compound	symmetry	system	method	result
CsSbClF3	I-42m	(100) surface, ending in 2 F over Sb2Cl, half a plane of F, half a plane of F and Cs4Cl2, from the bulk band edges	r2SCAN	ionisation energy 7.58 eV
Ca3Rh2Ga3	Pnma	Ga and Rh on each other's sites, charge: 0	r2SCAN	formation energy of a pair of neighbouring anti-site defects 1.23 eV